Relaxed structures from a DFT study of these cases:
- F on N's site with added H near the interface of Al2O3 on GaN(0001)
- F on N's site near the interface of Al2O3 on GaN(0001)

They can include metastable forms and reference structures, such as a clean host or a free molecule. Learned potentials proposed many of the starting structures, and made any amorphous part.

A periodic cell (Al52FGa75H5N74O79, charge +3), relaxed in r2SCAN:
286
Lattice="11.4785 0 0 -0.4415 11.47 0 -0.3313 -0.3754 23.6772" pbc="T T T"
N 2.534 4.015 0.046
N 7.858 5.503 0.035
N 0.794 10.109 0.033
N 8.737 2.466 0.1
N 10.933 4.792 0.072
N 4.761 6.279 0.139
N 6.964 8.567 0.146
N 6.537 0.186 0.222
N 0.337 1.701 0.18
N 1.684 7.088 0.249
N 3.908 9.384 0.172
N 10.034 7.843 0.29
N 9.153 10.904 0.28
Ga 5.158 1.494 0.646
Ga 7.356 3.744 0.646
Ga 2.161 2.205 0.651
Ga 10.469 3.02 0.727
Ga 4.334 4.48 0.679
Ga 1.203 5.242 0.678
Ga 6.566 6.761 0.739
Ga 3.513 7.593 0.745
Ga 2.546 10.641 0.713
Ga 8.296 0.745 0.827
Ga 9.571 6.008 0.763
Ga 0.317 8.393 0.777
Ga 5.675 9.845 0.794
Ga 10.96 11.355 0.773
Ga 8.678 9.101 0.863
N 5.175 1.451 2.663
N 2.114 2.239 2.668
N 10.506 2.978 2.705
N 7.4 3.734 2.666
N 4.341 4.518 2.659
N 1.203 5.287 2.677
N 9.616 6.02 2.736
N 6.545 6.802 2.715
N 3.454 7.577 2.736
N 5.65 9.867 2.748
N 2.536 10.637 2.706
N 10.955 11.389 2.736
N 8.283 0.7 2.767
N 0.343 8.352 2.763
N 8.728 9.1 2.798
Ga 1.676 7.066 3.053
Ga 2.573 4.045 3.174
Ga 6.504 0.199 3.345
Ga 3.425 0.956 3.31
Ga 0.356 1.713 3.322
Ga 8.724 2.489 3.344
Ga 5.647 3.221 3.299
Ga 10.927 4.75 3.338
Ga 7.843 5.499 3.33
Ga 4.794 6.283 3.305
Ga 3.878 9.384 3.324
Ga 10.04 7.802 3.353
Ga 6.958 8.581 3.374
Ga 0.794 10.136 3.373
Ga 9.17 10.895 3.367
H 2.688 3.196 5.244
N 2.635 4.21 5.177
N 6.499 0.195 5.305
N 3.405 0.916 5.308
N 0.31 1.666 5.313
N 8.733 2.461 5.312
N 5.635 3.226 5.278
N 10.944 4.732 5.313
N 7.863 5.505 5.296
N 4.802 6.316 5.276
N 10.058 7.787 5.321
N 6.959 8.591 5.328
N 3.871 9.352 5.293
N 0.782 10.098 5.338
N 9.152 10.865 5.327
F 1.669 6.988 5.352
Ga 7.41 3.729 5.948
Ga 4.42 4.556 5.941
Ga 6.591 6.8 5.948
Ga 8.269 0.682 5.962
Ga 5.183 1.457 5.963
Ga 10.465 2.936 5.996
Ga 9.605 6.006 5.976
Ga 3.68 7.627 6.019
Ga 8.708 9.088 5.973
Ga 5.663 9.896 5.958
Ga 2.56 10.566 5.991
Ga 10.868 11.351 5.999
Ga 1.15 5.031 6.072
Ga 0.162 8.469 6.073
Ga 1.955 1.731 6.199
N -0.077 -0.112 7.946
N 8.292 0.655 7.909
N 5.168 1.44 7.899
N 10.518 2.937 7.944
N 7.414 3.728 7.894
N 4.316 4.5 7.858
N 1.222 5.232 7.947
N 9.612 6.003 7.913
N 6.544 6.803 7.885
N 3.427 7.557 7.885
N 0.348 8.294 7.942
N 8.768 9.072 7.914
N 5.628 9.869 7.896
N 2.529 10.614 7.925
N 2.079 2.156 8.007
Ga 5.645 3.217 8.522
Ga 4.789 6.278 8.521
Ga 6.976 8.606 8.534
Ga 6.516 0.192 8.572
Ga 8.725 2.436 8.562
Ga 2.597 3.958 8.571
Ga 10.878 4.727 8.623
Ga 7.84 5.512 8.576
Ga 1.681 7.04 8.586
Ga 10.043 7.764 8.621
Ga 3.872 9.364 8.572
Ga 9.18 10.861 8.601
Ga 3.458 0.895 8.652
Ga 0.296 1.643 8.711
Ga 0.792 10.082 8.657
N 5.633 3.241 10.432
N 4.784 6.309 10.418
N 6.488 0.241 10.504
N 8.743 2.44 10.486
N 2.604 3.959 10.501
N 7.817 5.524 10.524
N 1.7 7.014 10.538
N 10.068 7.74 10.547
N 6.987 8.658 10.45
N 3.853 9.362 10.485
N 9.218 10.873 10.531
N 3.404 0.903 10.569
N 10.879 4.731 10.566
N 0.798 10.005 10.591
N 0.336 1.619 10.659
Ga 1.229 5.203 11.025
Ga 7.395 3.709 11.066
Ga 4.386 4.542 11.092
Ga 6.516 6.861 11.099
Ga 3.493 7.576 11.105
Ga 8.769 9.1 11.12
Ga 5.636 9.916 11.086
Ga 8.279 0.657 11.2
Ga 5.157 1.51 11.198
Ga 2.125 2.195 11.229
Ga 10.467 2.919 11.188
Ga 2.537 10.588 11.247
Ga 9.533 6.012 11.309
Ga 0.337 8.22 11.276
Ga -0.519 11.251 11.344
H 8.309 0.582 12.728
O 1.115 5.035 12.841
O 6.593 7.397 12.845
O 7.323 3.353 12.874
O 4.802 4.784 12.909
O 3.895 7.51 12.89
O 9.084 8.959 12.933
O 5.322 10.015 12.882
O 4.774 1.948 12.95
O 1.838 2.457 13.04
O 10.399 3.013 13.098
O 9.041 6.128 13.142
O -0.245 10.708 13.118
O 2.549 10.813 13.102
O 0.236 7.841 13.152
Al 8.149 7.674 13.694
Al 5.614 3.307 13.76
Al 0.52 3.602 13.812
Al 5.303 8.406 13.827
Al 8.725 2.911 13.915
Al 4.06 6.068 13.92
Al 0.864 6.387 13.955
Al 4.154 10.923 13.967
Al 10.573 9.199 14.107
Al 1.14 11.112 14.349
Al 2.866 2.386 14.512
O 2.461 6.186 14.75
O 8.672 1.33 14.752
O -0.26 5.234 14.837
Al 9.363 5.74 14.93
O 6.97 8.639 14.86
O 5.562 0.49 15.011
O 4.134 3.601 14.984
O 4.263 9.441 14.981
O 5.093 6.87 15.072
O 9.647 7.632 15.104
O 3.087 0.72 15.191
O 0.452 0.762 15.235
O 6.678 2.988 15.221
O 8.984 4.034 15.196
O 0.706 9.571 15.229
O 9.449 10.263 15.234
O 1.392 3.135 15.346
Al 10.169 0.521 15.397
Al 7.047 1.183 15.599
O 7.55 5.969 15.662
Al 7.962 9.662 15.951
Al 6.51 7.337 16.143
Al 7.461 4.245 16.287
Al 4.525 0.857 16.501
Al 2.476 6.529 16.485
Al -0.1 5.154 16.643
O 7.26 11.113 16.574
Al 0.648 2.031 16.652
Al 4.329 3.974 16.716
Al 4.1 9.193 16.673
O 10.336 1.557 16.82
O 0.761 6.664 16.787
O 2.65 8.23 16.859
Al 0.965 8.972 16.876
O 9.769 5.843 16.977
Al 9.601 7.623 17.035
O 7.963 8.293 17.094
O 6.158 1.472 17.21
O 3.806 2.376 17.261
O 5.906 4.549 17.347
O 3.197 5.217 17.415
O 5.343 8.076 17.363
O 10.743 8.911 17.437
O 0.123 3.664 17.524
O 3.998 10.781 17.474
O 8.492 3.852 17.779
Al 9.497 2.464 18.041
Al 7.128 0.379 18.087
O 1.526 1.44 18.148
O 1.542 9.832 18.454
Al 9.057 5.377 18.711
O 8.483 1.184 18.77
Al 3.271 2.315 18.943
O 9.685 7.213 19.021
Al 5.073 7.692 19.069
Al 10.282 9.345 19.103
Al 1.544 -0.027 19.178
Al 5.881 4.645 19.17
O 5.91 10.802 19.265
O -0.623 11.056 19.284
Al 0.317 3.477 19.374
O 2.151 3.684 19.414
Al 2.913 5.341 19.366
O 4.637 6.023 19.43
O 1.639 6.653 19.427
O 8.697 10.139 19.39
Al 4.102 10.666 19.366
O 10.547 2.227 19.475
O 10.679 4.954 19.53
O 3.748 8.826 19.458
O 3.392 0.604 19.602
Al 1.935 8.457 19.642
Al 9.871 0.522 19.682
O 4.809 3.272 19.65
O 7.513 5.225 19.7
Al -0.214 6.688 19.838
O 6.503 8.102 19.944
Al 7.12 9.695 19.864
O 0.099 8.527 20.088
O 1.579 -0.28 21.131
O 6.72 2.056 21.339
O 0.523 3.596 21.315
O 3.021 5.176 21.303
O 3.985 10.642 21.335
O 9.341 0.65 21.418
Al 5.239 2.931 21.506
O 5.796 4.761 21.534
O 2.03 8.643 21.475
Al 3.164 0.466 21.646
O 3.419 2.289 21.556
O 8.931 3.859 21.565
Al 7.586 5.137 21.619
O 10.796 6.347 21.583
O 7.238 9.771 21.642
O 8.015 6.922 21.733
O 4.834 7.655 21.747
Al 0.468 9.599 21.741
Al 2.237 3.646 21.793
Al 10.585 4.527 21.826
O 10.028 9.276 21.766
Al 8.337 2.135 21.877
Al 4.482 5.908 21.936
Al 6.632 8.081 21.872
Al 3.665 9.015 21.972
Al 9.618 7.542 22.13
Al 8.763 10.493 22.126
H -0.018 1.302 22.834
H 6.239 -0.213 22.876
H 1.352 6.768 22.904
N 3.09 0.522 23.647
N 5.27 2.863 23.64

A periodic cell (Al52FGa75H5N74O79, charge +1), relaxed in r2SCAN:
286
Lattice="11.4785 0 0 -0.4415 11.47 0 -0.3313 -0.3754 23.6772" pbc="T T T"
N 7.889 5.508 0.033
N 0.816 10.092 0.047
N 8.77 2.475 0.111
N 2.548 4.024 0.089
N 4.788 6.266 0.133
N 6.994 8.567 0.139
N 6.569 0.198 0.216
N 0.361 1.697 0.194
N 10.994 4.81 0.15
N 1.724 7.088 0.234
N 3.941 9.4 0.151
N 10.083 7.851 0.302
N 9.179 10.904 0.282
Ga 5.183 1.498 0.662
Ga 2.182 2.209 0.696
Ga 7.379 3.751 0.664
Ga 4.342 4.482 0.734
Ga 6.583 6.763 0.749
Ga 2.571 10.64 0.724
Ga 8.326 0.748 0.839
Ga 10.505 3.022 0.755
Ga 1.278 5.29 0.809
Ga 9.594 6.029 0.79
Ga 3.536 7.599 0.752
Ga 5.701 9.85 0.794
Ga 10.991 11.343 0.794
Ga 0.387 8.358 0.86
Ga 8.71 9.099 0.876
N 5.204 1.455 2.659
N 2.126 2.218 2.678
N 10.536 3.005 2.726
N 7.42 3.74 2.681
N 4.329 4.497 2.706
N 6.578 6.797 2.711
N 3.56 7.609 2.656
N 5.696 9.888 2.732
N 2.559 10.637 2.694
N 10.974 11.386 2.748
N 8.315 0.713 2.773
N 1.307 5.346 2.782
N 9.636 6.044 2.752
N 0.416 8.313 2.814
N 8.75 9.109 2.801
Ga 3.451 0.943 3.325
Ga 0.371 1.708 3.347
Ga 5.657 3.225 3.326
Ga 2.571 3.993 3.339
Ga 11.015 4.817 3.254
Ga 4.808 6.284 3.317
Ga 3.92 9.39 3.326
Ga 6.529 0.203 3.353
Ga 8.748 2.495 3.35
Ga 7.862 5.513 3.353
Ga 10.089 7.83 3.383
Ga 6.975 8.582 3.381
Ga 0.822 10.112 3.385
Ga 9.195 10.897 3.391
Ga 1.872 7.134 3.524
H 9.948 4.113 5.005
N 6.511 0.185 5.307
N 3.429 0.911 5.292
N 0.361 1.657 5.329
N 8.736 2.466 5.338
N 5.627 3.221 5.294
N 2.505 3.938 5.318
N 10.753 4.684 5.283
N 7.84 5.515 5.316
N 4.773 6.268 5.272
N 9.962 7.869 5.339
N 6.928 8.591 5.327
N 3.886 9.386 5.277
N 0.781 10.095 5.345
N 9.172 10.899 5.35
F 0.708 6.647 5.743
Ga 3.321 7.545 5.711
Ga 5.183 1.44 5.947
Ga 4.302 4.51 5.92
Ga 6.499 6.799 5.938
Ga 5.611 9.868 5.948
Ga 8.249 0.665 5.969
Ga 2.131 2.126 5.995
Ga 7.38 3.742 5.968
Ga 9.541 6.114 6.008
Ga 8.657 9.131 5.978
Ga 2.56 10.599 5.966
Ga 10.94 11.356 6.009
Ga 10.469 2.681 6.14
Ga 1.096 4.878 6.132
Ga 0.135 8.467 6.085
N 3.347 7.535 7.768
N 8.264 0.652 7.921
N 5.154 1.436 7.892
N 2.077 2.162 7.95
N 7.394 3.725 7.913
N 4.278 4.488 7.861
N 9.58 6.012 7.936
N 6.506 6.803 7.883
N 8.727 9.085 7.929
N 5.596 9.861 7.895
N 2.506 10.607 7.913
N -0.098 -0.115 7.963
N 10.489 2.902 8.018
N 1.158 5.159 8.01
N 0.296 8.315 7.975
Ga 4.709 6.301 8.44
Ga 5.607 3.22 8.509
Ga 1.641 7.02 8.531
Ga 6.937 8.604 8.52
Ga 3.82 9.307 8.493
Ga 6.476 0.176 8.561
Ga 3.417 0.895 8.597
Ga 8.677 2.419 8.595
Ga 2.571 3.924 8.592
Ga 10.834 4.722 8.648
Ga 7.795 5.521 8.572
Ga 10.013 7.783 8.629
Ga 0.779 10.077 8.649
Ga 9.163 10.865 8.601
Ga 0.35 1.624 8.697
N 5.61 3.241 10.431
N 4.745 6.311 10.374
N 6.959 8.656 10.446
N 3.819 9.343 10.444
N 6.458 0.232 10.501
N 3.382 0.903 10.546
N 8.711 2.429 10.516
N 2.583 3.95 10.53
N 7.783 5.524 10.528
N 1.663 7.001 10.52
N 9.193 10.874 10.541
N 10.838 4.723 10.592
N 10.035 7.739 10.561
N 0.78 10.003 10.594
N 0.331 1.614 10.665
Ga 1.201 5.197 11.014
Ga 7.365 3.711 11.067
Ga 4.363 4.552 11.071
Ga 6.47 6.862 11.067
Ga 3.455 7.564 11.074
Ga 8.736 9.1 11.113
Ga 5.59 9.903 11.053
Ga 8.242 0.64 11.206
Ga 5.128 1.508 11.178
Ga 2.117 2.187 11.24
Ga 10.45 2.901 11.184
Ga 2.525 10.585 11.213
Ga 9.498 6.01 11.306
Ga 0.317 8.214 11.255
Ga -0.536 11.246 11.328
H 8.253 0.562 12.737
O 1.1 5.026 12.842
O 6.556 7.387 12.828
O 4.778 1.936 12.949
O 7.307 3.368 12.885
O 4.772 4.78 12.905
O 3.854 7.494 12.875
O 9.052 8.952 12.932
O 5.29 9.995 12.864
O 1.827 2.45 13.063
O 10.386 2.999 13.103
O 9.009 6.126 13.149
O -0.27 10.696 13.109
O 2.537 10.831 13.087
O 0.217 7.841 13.154
Al 8.11 7.666 13.671
Al 5.598 3.309 13.752
Al 0.504 3.594 13.812
Al 5.266 8.388 13.805
Al 8.714 2.91 13.909
Al 4.019 6.06 13.917
Al 0.838 6.378 13.946
Al 4.143 10.913 13.949
Al 10.552 9.185 14.088
Al 1.122 11.128 14.309
Al 2.845 2.399 14.539
O 8.658 1.331 14.752
O -0.288 5.229 14.831
O 2.424 6.195 14.767
Al 9.339 5.745 14.93
O 6.952 8.626 14.853
O 5.547 0.471 15.011
O 4.12 3.61 14.991
O 4.233 9.428 14.973
O 5.07 6.864 15.056
O 9.658 7.63 15.105
O 3.064 0.733 15.207
O 0.424 0.78 15.182
O 6.656 2.982 15.229
O 8.978 4.025 15.199
O 0.71 9.613 15.231
O 9.437 10.244 15.223
Al 10.147 0.499 15.376
O 1.363 3.146 15.373
Al 7.031 1.175 15.596
O 7.524 5.951 15.645
Al 7.951 9.645 15.945
Al 6.492 7.322 16.126
Al 7.463 4.23 16.298
Al 4.514 0.845 16.502
Al 2.424 6.499 16.515
Al 0.625 1.976 16.642
Al -0.159 5.07 16.639
O 7.26 11.103 16.566
Al 4.352 3.975 16.724
Al 4.07 9.167 16.666
O 10.329 1.441 16.847
O 0.747 6.502 16.903
O 2.589 8.222 16.856
Al 0.981 9.106 16.893
O 9.729 5.837 16.959
Al 9.623 7.624 17.03
O 7.968 8.275 17.081
O 6.154 1.451 17.21
O 3.819 2.376 17.266
O 5.928 4.538 17.371
O 3.24 5.224 17.418
O 5.326 8.06 17.35
O 10.772 8.916 17.439
O -0.019 3.557 17.512
O 3.985 10.763 17.463
O 8.509 3.831 17.78
Al 9.573 2.475 18.03
Al 7.158 0.386 18.086
O 1.521 1.405 18.118
O 1.566 9.868 18.475
Al 9.072 5.374 18.699
O 8.504 1.206 18.768
Al 3.296 2.33 18.953
O 9.707 7.233 19.004
Al 5.085 7.69 19.069
Al 10.284 9.321 19.12
Al 1.544 -0.009 19.21
Al 5.904 4.646 19.203
O 2.139 3.689 19.346
O 5.918 10.809 19.253
O -0.616 11.036 19.316
Al 0.317 3.483 19.392
O 10.721 4.975 19.45
Al 2.936 5.331 19.372
O 4.66 6.023 19.433
O 3.762 8.829 19.437
O 8.695 10.139 19.357
Al 4.104 10.673 19.359
O 10.574 2.21 19.511
O 1.687 6.656 19.457
O 3.4 0.622 19.6
Al 1.954 8.459 19.648
Al 9.874 0.516 19.68
O 4.815 3.277 19.662
O 7.55 5.22 19.707
Al -0.182 6.679 19.815
O 6.522 8.104 19.93
Al 7.126 9.702 19.862
O 0.125 8.515 20.081
O 1.593 -0.266 21.147
O 6.756 2.099 21.344
O 0.553 3.634 21.322
O 3.057 5.146 21.298
O 3.999 10.651 21.315
O 9.343 0.643 21.417
Al 5.258 2.946 21.54
O 5.831 4.773 21.515
O 2.056 8.665 21.468
O 3.423 2.303 21.563
O 8.993 3.873 21.591
Al 7.628 5.142 21.637
O 10.811 6.331 21.565
O 7.258 9.772 21.633
Al 3.18 0.476 21.671
O 8.052 6.931 21.729
O 4.855 7.656 21.733
O 10.046 9.277 21.747
Al 0.493 9.602 21.767
Al 8.373 2.147 21.893
Al 2.253 3.657 21.87
Al 10.636 4.537 21.932
Al 4.505 5.905 21.947
Al 6.658 8.079 21.877
Al 3.69 9.025 21.976
Al 9.659 7.541 22.148
Al 8.782 10.49 22.138
H 0.009 1.296 22.849
H 6.273 -0.196 22.872
H 1.355 6.737 22.891
N 5.289 2.876 23.648
N 3.113 0.53 23.651

A periodic cell (Al52FGa75H5N74O79, charge +1), relaxed in r2SCAN:
286
Lattice="11.4785 0 0 -0.4415 11.47 0 -0.3313 -0.3754 23.6772" pbc="T T T"
N 7.896 5.489 0.031
N 0.825 10.078 0.044
N 8.771 2.457 0.109
N 2.549 4.01 0.091
N 11 4.781 0.134
N 4.801 6.251 0.133
N 7.001 8.553 0.145
N 6.571 0.181 0.22
N 0.366 1.679 0.191
N 1.736 7.054 0.233
N 3.944 9.383 0.155
N 10.095 7.824 0.322
N 9.182 10.887 0.283
Ga 5.184 1.484 0.662
Ga 2.185 2.197 0.698
Ga 7.38 3.733 0.661
Ga 4.343 4.468 0.734
Ga 2.578 10.628 0.724
Ga 8.328 0.733 0.841
Ga 10.507 3.002 0.761
Ga 1.266 5.26 0.831
Ga 9.608 5.98 0.788
Ga 6.594 6.746 0.75
Ga 3.545 7.577 0.753
Ga 0.418 8.34 0.838
Ga 5.704 9.835 0.798
Ga 10.995 11.328 0.79
Ga 8.717 9.085 0.873
N 5.203 1.439 2.659
N 2.13 2.205 2.676
N 10.528 2.964 2.717
N 7.416 3.724 2.671
N 4.333 4.488 2.703
N 9.653 5.986 2.748
N 6.595 6.787 2.717
N 3.57 7.586 2.657
N 5.698 9.871 2.74
N 2.561 10.623 2.697
N 10.976 11.363 2.743
N 8.314 0.689 2.775
N 1.276 5.306 2.793
N 0.466 8.292 2.802
N 8.778 9.075 2.811
Ga 10.157 7.771 3.245
Ga 3.449 0.933 3.329
Ga 0.374 1.692 3.348
Ga 5.655 3.211 3.322
Ga 2.573 3.983 3.348
Ga 4.825 6.268 3.32
Ga 3.914 9.369 3.324
Ga 6.529 0.193 3.357
Ga 8.745 2.484 3.356
Ga 10.989 4.734 3.382
Ga 7.872 5.486 3.352
Ga 6.982 8.574 3.372
Ga 0.823 10.101 3.38
Ga 9.199 10.881 3.385
Ga 1.893 7.069 3.525
H 8.902 7.839 5
N 6.501 0.174 5.313
N 3.405 0.907 5.296
N 0.345 1.688 5.317
N 8.701 2.462 5.319
N 5.623 3.208 5.288
N 2.539 3.963 5.323
N 10.893 4.634 5.34
N 7.849 5.505 5.314
N 4.812 6.269 5.276
N 9.884 7.742 5.277
N 6.958 8.599 5.342
N 3.861 9.369 5.278
N 0.73 10.104 5.341
N 9.17 10.926 5.353
F 0.667 6.836 5.748
Ga 3.33 7.509 5.711
Ga 5.164 1.436 5.945
Ga 4.318 4.508 5.917
Ga 11.372 -0.037 6.015
Ga 8.235 0.716 5.972
Ga 2.11 2.161 5.982
Ga 10.454 2.886 5.993
Ga 7.372 3.731 5.951
Ga 9.605 5.902 6.006
Ga 6.526 6.788 5.959
Ga 5.579 9.869 5.95
Ga 2.534 10.595 5.967
Ga 1.132 4.988 6.091
Ga 0.035 8.546 6.122
Ga 8.548 9.323 6.13
N 3.341 7.549 7.768
N 8.255 0.659 7.925
N 5.144 1.441 7.891
N 2.071 2.185 7.94
N 7.386 3.731 7.903
N 4.287 4.5 7.86
N 9.579 6.007 7.936
N 6.507 6.813 7.897
N 5.587 9.868 7.896
N 2.486 10.615 7.912
N -0.113 -0.093 7.965
N 10.48 2.93 7.954
N 1.178 5.21 7.996
N 0.248 8.348 7.989
N 8.713 9.109 7.992
Ga 4.702 6.308 8.444
Ga 5.605 3.225 8.508
Ga 1.629 7.048 8.529
Ga 3.805 9.32 8.494
Ga 6.467 0.19 8.565
Ga 3.4 0.912 8.588
Ga 8.697 2.442 8.566
Ga 2.568 3.952 8.572
Ga 10.855 4.719 8.628
Ga 7.794 5.518 8.575
Ga 9.994 7.767 8.648
Ga 6.905 8.605 8.555
Ga 9.164 10.911 8.644
Ga 0.325 1.67 8.656
Ga 0.758 10.107 8.662
N 5.603 3.247 10.432
N 4.739 6.323 10.377
N 3.811 9.356 10.444
N 6.447 0.243 10.505
N 3.371 0.913 10.538
N 8.71 2.441 10.498
N 2.579 3.966 10.515
N 7.777 5.53 10.53
N 1.653 7.025 10.52
N 6.947 8.665 10.468
N 0.319 1.629 10.641
N 10.84 4.734 10.581
N 10.02 7.746 10.572
N 0.767 10.018 10.601
N 9.183 10.89 10.569
Ga 1.199 5.212 11.006
Ga 7.362 3.713 11.062
Ga 4.356 4.56 11.068
Ga 6.463 6.863 11.08
Ga 3.448 7.578 11.077
Ga 8.727 9.111 11.13
Ga 5.578 9.918 11.064
Ga 8.228 0.666 11.21
Ga 5.112 1.519 11.181
Ga 2.102 2.203 11.215
Ga 10.446 2.915 11.172
Ga 2.516 10.598 11.211
Ga 9.495 6.009 11.307
Ga 0.307 8.228 11.261
Ga -0.539 11.27 11.336
H 8.229 0.598 12.74
O 1.102 5.031 12.835
O 6.556 7.387 12.839
O 7.306 3.365 12.88
O 4.774 4.788 12.901
O 3.856 7.503 12.876
O 9.048 8.956 12.944
O 5.284 10.004 12.873
O 4.753 1.95 12.956
O 1.826 2.448 13.043
O 10.388 3.002 13.096
O -0.274 10.701 13.113
O 2.531 10.826 13.083
O 9.011 6.126 13.151
O 0.212 7.844 13.156
Al 8.111 7.663 13.681
Al 5.6 3.315 13.752
Al 0.513 3.591 13.803
Al 5.265 8.396 13.812
Al 8.716 2.909 13.905
Al 4.022 6.066 13.914
Al 0.839 6.379 13.943
Al 4.131 10.921 13.961
Al 10.552 9.185 14.094
Al 1.122 11.121 14.309
Al 2.867 2.391 14.505
O 8.666 1.331 14.754
O -0.283 5.229 14.832
O 2.426 6.197 14.762
Al 9.344 5.742 14.93
O 6.952 8.628 14.86
O 5.557 0.473 15.01
O 4.127 3.612 14.988
O 4.231 9.433 14.979
O 5.068 6.868 15.06
O 9.656 7.628 15.108
O 3.082 0.724 15.19
O 0.435 0.773 15.189
O 6.661 2.981 15.226
O 8.978 4.024 15.195
O 0.711 9.605 15.23
O 9.441 10.245 15.23
Al 10.156 0.5 15.379
O 1.381 3.135 15.355
Al 7.04 1.175 15.597
O 7.526 5.951 15.647
Al 7.955 9.644 15.95
Al 6.493 7.321 16.129
Al 7.465 4.228 16.296
Al 4.524 0.845 16.502
Al 2.431 6.499 16.51
Al 0.64 1.982 16.637
Al -0.149 5.078 16.639
O 7.264 11.102 16.57
Al 4.351 3.972 16.721
Al 4.075 9.167 16.672
O 10.338 1.455 16.842
O 0.751 6.519 16.894
O 2.598 8.22 16.857
Al 0.982 9.089 16.892
O 9.735 5.833 16.959
Al 9.624 7.619 17.033
O 7.97 8.273 17.087
O 6.162 1.451 17.212
O 3.823 2.372 17.264
O 5.929 4.533 17.37
O 3.24 5.223 17.415
O 5.331 8.059 17.354
O 10.773 8.912 17.439
O 0.013 3.566 17.506
O 3.992 10.764 17.467
O 8.513 3.826 17.778
Al 9.568 2.465 18.032
Al 7.159 0.38 18.088
O 1.528 1.401 18.117
O 1.568 9.858 18.473
Al 9.076 5.367 18.699
O 8.508 1.195 18.769
Al 3.302 2.322 18.952
O 9.711 7.225 19.005
Al 5.089 7.682 19.071
Al 10.289 9.315 19.12
Al 1.55 -0.017 19.206
Al 5.908 4.636 19.203
O 2.149 3.683 19.343
O 5.924 10.8 19.256
O -0.611 11.03 19.313
Al 0.327 3.476 19.384
Al 2.939 5.325 19.372
O 4.663 6.015 19.434
O 3.766 8.822 19.438
O 8.702 10.129 19.367
Al 4.109 10.666 19.363
O 10.579 2.206 19.503
O 10.725 4.966 19.451
O 1.687 6.648 19.456
O 3.404 0.613 19.601
Al 1.958 8.451 19.647
Al 9.882 0.51 19.682
O 4.822 3.265 19.662
O 7.554 5.213 19.706
Al -0.18 6.672 19.819
O 6.527 8.093 19.933
Al 7.131 9.692 19.864
O 0.128 8.509 20.084
O 1.597 -0.279 21.145
O 6.758 2.083 21.341
O 0.561 3.62 21.313
O 3.061 5.138 21.3
O 4.002 10.64 21.318
O 9.351 0.631 21.419
Al 5.261 2.933 21.539
O 5.837 4.76 21.513
O 2.061 8.653 21.468
O 3.426 2.292 21.562
O 8.995 3.857 21.585
Al 7.633 5.128 21.637
O 10.815 6.318 21.568
O 7.261 9.761 21.637
Al 3.182 0.466 21.671
O 8.057 6.919 21.736
O 4.862 7.645 21.736
O 10.05 9.258 21.759
Al 0.499 9.589 21.763
Al 8.375 2.133 21.893
Al 2.256 3.647 21.873
Al 10.641 4.518 21.922
Al 4.512 5.892 21.947
Al 6.664 8.067 21.879
Al 3.695 9.013 21.978
Al 8.787 10.477 22.137
Al 9.665 7.522 22.162
H 0.015 1.28 22.846
H 6.274 -0.214 22.875
H 1.371 6.686 22.89
N 5.289 2.861 23.645
N 3.116 0.516 23.651
